Calculated properties

At the r²SCAN level, a slab model of the (010) surface of Sc₅HfZn₆ (film thickness ~14 Å, {110}-oriented with respect to the parent cubic axes, Zr in place of the outermost Sc) shows a density of states within about 0.2 eV of the Fermi level of 0.832 states/eV per atom.
According to PBEsol, the (0 0 1) surface of cubic Al₅Se₈ (F4̄3m) (thickness t = 10.4 Å) has a surface energy of 0.16 J/m2.
According to HSE06, a neutral native tin interstitial in tetragonal Zn₂SnSe₄ (P4̄2m) (supercell size: 28 atoms) has a computed widest gap near the Fermi level of 0.564 eV and a computed gap between filled and empty levels of 0.564 eV.
According to PBEsol, a neutral germanium-site vacancy (next to 3 Ge and 1 Si) in orthorhombic ordered Sn₀.₁₂₅Ge₀.₆₂₅Si₀.₂₅ (Pmm2) (32-atom host supercell, chemical potentials taken from the elemental phases) has a formation energy of 2.67 eV.
According to HSE06, the (1 0 0) surface of orthorhombic TiBi₂ (Fddd) (thickness t = 5.7 Å) (remark: doubtful: it includes the strain energy of another functional's geometry) has a surface energy of 0.57 J/m2.
At the PBEsol level, the (1 1 0) surface of beta-RbCuC₂ (thickness t = 12.6 Å) shows a computed smallest direct gap of 1.661 eV.
At the PET-OMAD-S (machine-learned potential) level, tetragonal Cs₃Ag₂Cl₃Br₂ (I4/mmm) (remark: without LO-TO splitting) shows a highest zone-center phonon frequency of 242 cm-1.
According to HISS, a neutral barium-site vacancy in tetragonal Ba₂Ga₃Sn₅ (P4̄m2) (supercell size: 30 atoms) has a density of states within about 0.4 eV of the Fermi level of 0.333 states/eV per atom.
According to r²SCAN, triclinic Ca₄Mg₆ZnIn₃ (P1) has a mean distance from In to its 10 nearest neighbours of 3.177 Å.
According to r²SCAN+SOC, rhombohedral BaAuZnIn (R3m) has a density of states within about 0.2 eV of the Fermi level of 0.739 states/eV per atom and a mean Fermi velocity of 3.730 10⁵ m/s.
According to HSE06, the (110) surface of Zr4MnRh3 (P4/mmm) (6.8 Å film) has a net magnetic moment of 0.34 μB/atom.
According to PBEsol, the (11-20) surface of RbCaCO3F (P-6m2) (7.7 Å film) has an ionization energy of 5.57 eV.
According to PBEsol, the (112̄0) surface of hexagonal NbCu₂ (P6/mmm) (thickness t = 10.6 Å) has a density of states within about 0.2 eV of the Fermi level of 0.774 states/eV per atom.
At the r²SCAN level, the (010) surface of Ru3NiAl6 (Amm2) (8.6 Å film) shows a work function of 4.69 eV.
According to PET-OMAD-S (machine-learned potential), rhombohedral Sc₄Zn₃Al (R3̄m) has a bulk modulus of 75 GPa.
At the PBEsol level, a slab model of the (001) surface of TaNb₁₁ (~15 Å thick, outermost Nb replaced by Cr) shows a work function of 3.89 eV.
According to AM05, Sb substituting for Ge in Cu2Sb-type MnAlGe (P4/nmm) (1 in 8) has a density of states within about 0.4 eV of the Fermi level of 0.559 states/eV per atom, a spin polarisation near the Fermi level of -12.49 %, a net spin moment of the cell of 17.63 μB and a largest spin moment on one atom of 2.295 μB.
At the r²SCAN+D3(BJ) level, a freestanding sheet of tetragonal VTe₄ (P4/nbm) (layer number N = 1) (remark: doubtful) shows a spin polarisation near the Fermi level of 30.92 %.
According to HISS, tetragonal Nb₄NiPt (P4mm) has a volume of 16.1 Å³/atom.
According to r²SCAN+SOC, cubic Zr₃Zn₃N (Fd3̄m) has a density of states within about 0.4 eV of the Fermi level of 0.605 states/eV per atom.
According to PBEsol, tetragonal RuPtNi₂Al₄ (P4mm) has an elastic constant C33 of 250.8 GPa, an elastic constant C44 of 111.3 GPa, a Poisson's ratio (Hill average) of 0.325, a longitudinal speed of sound in a polycrystal of 5.852 km/s, a transverse speed of sound in a polycrystal of 2.980 km/s and an elastic Debye temperature of 425.4 K.
At the N12 level, monoclinic ordered FeSi₀.₅Ge₀.₅ (P2₁) shows a density of states within about 0.4 eV of the Fermi level of 0.946 states/eV per atom, a spin polarisation near the Fermi level of -25.69 % and a largest spin moment on one atom of 0.939 μB.
According to vdW-DF3-opt1, the (1 0 0) surface of tetragonal ordered Ba₀.₅Sr₀.₅WO₄ (I4̄m2) (thickness t = 11.8 Å) has an ionization energy of 7.39 eV.
According to r²SCAN+SOC, a zinc dopant on an aluminum site (site 3 of 4) in trigonal NbMoCoAl₉ (P312) (1 out of 27) has a substitution energy of 0.74 eV.
According to r²SCAN+rVV10, a freestanding sheet of HfTaS₂TeSe has a work function of 4.89 eV.
According to PBEsol, Rh5Zn (P4/mmm) has an elastic constant C33 of 343.1 GPa, an elastic constant C44 of 158.0 GPa, a Poisson's ratio (Hill average) of 0.280, a longitudinal speed of sound in a polycrystal of 5.998 km/s, a transverse speed of sound in a polycrystal of 3.318 km/s and an elastic Debye temperature of 462.9 K.
At the SOGGA level, tetragonal Ti₉ZnIn₂ (P4/mmm) shows a density of states within about 0.4 eV of the Fermi level of 1.300 states/eV per atom.
According to r²SCAN, a silver dopant on an indium site in cubic Nb₃In (Pm3̄n) (1 out of 8) has a substitution energy of 1.04 eV.
According to r²SCAN, Pb substituting for Ga (site 2 of 2) in In2GeGa2Te5 (Cm) (1 in 6) has a lattice constant a of 7.473 Å, a lattice constant b of 4.315 Å, a lattice constant c of 17.98 Å, a mean distance from the doped site to its 6 nearest neighbours of 3.192 Å and a change in volume per atom of 2.781 %.
According to PBEsol, a slab model of the (100) surface of Ir₈Rh (film thickness ~8 Å, {110}-oriented with respect to the parent cubic axes, Au in place of the outermost Ir) has a density of states within about 0.2 eV of the Fermi level of 1.272 states/eV per atom.
At the PET-OMAD-S (machine-learned potential) level, the (1 1 0) surface of tetragonal MgZr₂Pt (P4mm) (thickness t = 9.4 Å) shows a surface energy of 1.45 J/m2.
According to HSE06, Cd5Se2Te3 (Imm2) has a lattice constant a of 4.526 Å, a lattice constant b of 22.62 Å, a lattice constant c of 6.383 Å, a density of 5.605 g/cm³, a mean distance to the nearest neighbour of 2.718 Å and a shortest distance between two atoms of 2.660 Å.